Computed values

Task: estimate the binary-encounter-Bethe (BEB) theory on G0W0 levels//ωB97X-D3(BJ) result for gaseous SbMe (name: methylantimony) (remark: this method missed its lab check).
Answer: maximum of the total ionization cross section σ_ion(E) for electron collisions 8.67 Å²

Task: estimate the binary-encounter-Bethe (BEB) theory on Hartree-Fock orbitals with an ωB97M-V threshold result for gaseous In(vinyl)2 (name: divinylindium) (remark: this method missed its lab check).
Answer: maximum of the total ionization cross section σ_ion(E) for electron collisions 14.2 Å²

Q: What does binary-encounter-Bethe (BEB) theory on G0W0 levels//ωB97X-D3(BJ) give for gaseous N2H2 (name: diazene) (remark: this method missed its lab check)?
A: The maximum of the total ionization cross section σ_ion(E) for electron collisions is 4.32 Å².

Task: estimate the binary-encounter-Bethe (BEB) theory on G0W0 levels//ωB97X-D3(BJ) result for gaseous IrHF3 (name: trifluorohydridoiridium) (remark: not checked against measurements).
Answer: maximum of the total ionization cross section σ_ion(E) for electron collisions 9.47 Å² and peak position of the electron-impact ionization cross section 102 eV

Task: estimate the binary-encounter-Bethe (BEB) theory on G0W0 levels//ωB97X-D3(BJ) result for gaseous NiF2 (name: nickel difluoride) (remark: not checked against measurements).
Answer: maximum of the total ionization cross section σ_ion(E) for electron collisions 5.67 Å² and peak position of the electron-impact ionization cross section 128 eV

Q: What does binary-encounter-Bethe (BEB) theory on G0W0 levels//ωB97X-D3(BJ) give for gaseous VCl3(NiPr2) (name: trichloro(diisopropylamido)vanadium) (remark: not checked against measurements)?
A: The maximum of the total ionization cross section σ_ion(E) for electron collisions is 33.1 Å² and the peak position of the electron-impact ionization cross section is 74 eV.

Q: What does binary-encounter-Bethe (BEB) theory on Hartree-Fock orbitals with an ωB97M-V threshold give for gaseous SbCl3(PH3) (name: trichloro(phosphine)antimony) (remark: this method missed its lab check)?
A: The maximum of the total ionization cross section σ_ion(E) for electron collisions is 17.9 Å².

Task: estimate the binary-encounter-Bethe (BEB) theory on G0W0 levels//ωB97X-D3(BJ) result for gaseous GaH(NMe3) (name: hydrido(trimethylamine)gallium) (remark: this method missed its lab check).
Answer: maximum of the total ionization cross section σ_ion(E) for electron collisions 15.9 Å²

Q: What does binary-encounter-Bethe (BEB) theory on G0W0 levels//ωB97X-D3(BJ) give for gaseous HfCl4 (name: hafnium tetrachloride) (remark: not checked against measurements)?
A: The maximum of the total ionization cross section σ_ion(E) for electron collisions is 17.0 Å² and the peak position of the electron-impact ionization cross section is 70 eV.

Q: What does binary-encounter-Bethe (BEB) theory on Hartree-Fock orbitals with an ωB97M-V threshold give for gaseous SiMe2(NH2) (name: amidodimethylsilicon) (remark: this method missed its lab check)?
A: The maximum of the total ionization cross section σ_ion(E) for electron collisions is 12.0 Å².

Task: estimate the binary-encounter-Bethe (BEB) theory on G0W0 levels//ωB97X-D3(BJ) result for gaseous RuHCl (name: chlorohydridoruthenium) (remark: not checked against measurements; a ground state's spin is unsure).
Answer: maximum of the total ionization cross section σ_ion(E) for electron collisions 9.76 Å² and peak position of the electron-impact ionization cross section 70 eV

Q: What does binary-encounter-Bethe (BEB) theory on Hartree-Fock orbitals with an ωB97M-V threshold give for gaseous CH2Br (name: bromomethyl radical) (remark: this method missed its lab check)?
A: The maximum of the total ionization cross section σ_ion(E) for electron collisions is 6.73 Å².